When Ta substituting for Hf (4-fold site) in ordered Hf₀.₇₅Ti₀.₂₅O₂ [Fmm2] (on 1 of 6 sublattice sites) is calculated with RPBE, the net spin moment of the cell is 1 μB and the largest spin moment on one atom is 0.417 μB. We ran MACE-MPA-0 (machine-learned potential) on HfZrGeTiO8 [P2] and found that its shear modulus (Hill average) is 45.87 GPa, its Young's modulus (Hill average) is 126.1 GPa, its highest zone-centre vibration of the computed cell is 771.1 cm⁻¹ and its energy of mixing from HfZr2TiO8 and HfGe2TiO8 in the C222 structure is 5.890 meV/atom. When Bi substituting for Ge (site 3 of 6) in ordered Si₀.₅Ge₀.₅ [Cm] (on 1 of 18 sublattice sites) is calculated with r2SCAN meta-GGA (remark: doubtful), the substitution energy is 1.3 eV. We ran DFT (PBEsol) on Sn₂GeSeTe₂(112̄0) surface [P3m1] (8.5 Å slab) and found that its surface energy is 0.3 J/m2. When rutile GeO₂(100) surface [P4₂/mnm] (13.3 Å slab) is calculated with revPBE+D3(BJ) (remark: doubtful: it includes the strain energy of another functional's geometry), the surface energy is 1.3 J/m2. We ran DFT-LDA on a (110) thin film of RuAl (thickness ≈ 12 Å, Mg substituted for the outermost Al) and found that its work function is 4.1 eV. We ran HSE06 hybrid DFT on a sheet of GeSb2Te4 [R3m] (2 layers) (remark: doubtful) and found that its ionization potential is 5.3 eV. When C substituting for P (site 2 of 2) in ordered AlP₀.₇₅As₀.₂₅ [Amm2] (on 1 of 18 sublattice sites) is calculated with r2SCAN meta-GGA, the calculated widest gap near the Fermi level is 1.641 eV and the calculated gap between filled and empty levels is 0.000 eV. We ran revPBE on Rb₂Pd₃Se₄ [Fddd] and found that its calculated smallest direct gap is 1.055 eV. We ran DFT (PBE) on NaYBi [I4/mmm] and found that its formation energy is -0.6 eV/atom. When B substituting for Ge in ordered Sn₀.₅Ge₀.₅ [P4/nmm] (on 1 of 16 sublattice sites) is calculated with DFT (PBE), the lattice constant a is 3.457 Å, the lattice constant c is 7.834 Å, the mean distance from the doped site to its 9 nearest neighbours is 2.963 Å and the change in volume per atom is -2.185 %. When Ge substituting for As (next to 3 Al and 1 Ga) in Ga₂AlAs₃ [P3m1] (on 1 of 12 sublattice sites) is calculated with MACE-MPA-0 (machine-learned potential), the substitution energy is 1.3 eV. When KInTe₂(101) surface [I4/mcm] (5.7 Å slab) is calculated with HSE06@PBE, the calculated band gap is 2.5 eV. When ordered Mg₀.₂₅Cd₀.₇₅S₀.₅Se₀.₅ [Cm] is calculated with PET-OMat-S (machine-learned potential), the lowest optical phonon at the zone centre (negative if imaginary) is 38.43 cm⁻¹. When ScBSe₃(100) surface [I4̄m2] (5.4 Å slab) is calculated with DFT (PBEsol), the work function is 4.8 eV. When a neutral Ga vacancy in corundum-type Ga₂O₃ (40-site supercell) is calculated with DFT (PBEsol), the net spin moment of the cell is 2.998 μB and the largest spin moment on one atom is 0.372 μB. We ran DFT (PBEsol) on a freestanding sheet of GaSe (biaxially strained in-plane by +2%) and found that its electron affinity is 4.1 eV. When the (001) surface of RuCu2 [I4/mmm] (11.6 Å film) is calculated with PET-MAD-S 1.6 (machine-learned potential), the surface energy is 1.9 J/m2. When C11b NbSi₂(001) surface [I4/mmm] (16.3 Å slab) is calculated with DFT (PBEsol), the density of states within about 0.2 eV of the Fermi level is 0.322 states/eV per atom. When a neutral C vacancy (next to 2 Ta and 4 Ti) in TiTaC₂ [Pmm2] (32-site supercell) is calculated with DFT (PBE) (remark: doubtful), the density of states within about 0.4 eV of the Fermi level is 0.699 states/eV per atom. We ran r2SCAN meta-GGA on L12 Fe₃Pt(111) surface (4.2 Å slab) and found that its calculated band gap is 0.0 eV. When β-Ge₃N₄(0001) surface [P6₃/m] (7.7 Å slab) is calculated with DFT (PBEsol), the electron affinity is 5.1 eV. When a freestanding sheet of berndtite (SnS₂) [P3̄m1] (1-layer slab) is calculated with HSE06@PBE, the calculated band gap is 2.4 eV. In experiments on SnS2 (P-3m1), the band gap is 2.27 eV (monolayer). When corundum-type Ti₂O₃(0001) surface (7.0 Å slab) is calculated with DFT (PBE), the mean distance to the nearest neighbour is 1.928 Å, the distance between the film's outermost nuclei is 5.646 Å and the shortest distance between two atoms is 1.833 Å. When TaV(100) surface [Cmmm] (6.4 Å slab) is calculated with DFT-LDA, the density of states within about 0.2 eV of the Fermi level is 1.674 states/eV per atom. We ran DFT (PBEsol) on a (110) thin film of Ta (thickness ≈ 14 Å, Au substituted for the outermost Ta) and found that its work function is 4.5 eV. When Sb₄Se₃SI₄ [Pm] is calculated with r2SCAN meta-GGA (remark: doubtful: it includes the strain energy of another functional's geometry), the energy of mixing from SbSI and SbSeI in the P21/m structure is 1.254 meV/atom. We ran DFT (PBE) on Si substituting for Al (site 5 of 5) in WMoAl10 [P312] (1 in 30) and found that its substitution energy is 0.2 eV. When a neutral O interstitial in YGaAl₂N₄ [P3m1] (32-atom host supercell, chemical potentials taken from the elemental phases) is calculated with LAK (remark: doubtful: it includes the strain energy of another functional's geometry), the formation energy is -1.0 eV. When TaAsO₅ [C2/c] is calculated with PET-OMat-S (machine-learned potential), the volume is 14 Å³/atom. We ran DFT (PBEsol) on CuS(001) surface [Cmcm] (21.1 Å slab) (remark: doubtful: it includes the strain energy of another functional's geometry) and found that its surface energy is 0.8 J/m2. We ran DFT (PBEsol) on Al substituting for Si (site 1 of 3) in ordered PtNi₃Ge₀.₅Si₁.₅ [Pm] (on 1 of 6 sublattice sites) and found that its lattice constant a is 5.244 Å, its lattice constant b is 3.756 Å, its lattice constant c is 7.258 Å, its mean distance from the doped site to its 10 nearest neighbours is 2.556 Å and its change in volume per atom is 0.151 %.